Calculated properties

- cesium tungsten chloride CsW$_{3}$Cl$_{9}$ (space group P$\bar{3}$), -1.6% biaxial strain parallel to (0001): GGA-PBEsol (remark: doubtful: the average over energy may be far from the value at the Fermi level itself, and can even change the other way) electronic density of states near the Fermi level (within about 0.4 eV) 0.383 states/eV per atom
- tantalum ruthenium silicide TaRuSi (space group Ima2), (001) plane strained biaxially by +2%, remaining dimensions unchanged: LAK electronic density of states near the Fermi level (within about 0.4 eV) 0.647 states/eV per atom
- silver tin antimonide Ag$_{12}$Sn$_{3}$Sb (space group Pmm2), uniaxial [001] strain of +1.6%, laterally clamped: GGA-PBEsol electronic density of states near the Fermi level (within about 0.4 eV) 0.264 states/eV per atom, strain energy 1.741 meV atom⁻¹, uniaxial stress (tension positive) 1.871 GPa
- TaSi$_{5}$Ge$_{6}$ (space group P$\bar{4}$m2): GGA-PBE electronic density of states near the Fermi level (within about 0.4 eV) 0.307 states/eV per atom